When CsK2P (Fm-3m) is calculated with r2SCAN+rVV10, the heat of formation is -0.36 eV per atom.
We ran r²SCAN on perovskite-type rubidium niobate (Amm2) and found that its heat of formation is -2.70 eV per atom.
We ran HSE on monoclinic Rb2PtSe5 (P21/m) and found that its calculated E_g^dir is 1.32 eV.
We ran r2SCAN+D4 on monoclinic PtOF2 (C2/m) and found that its volume per atom is 12.2 Å3/atom.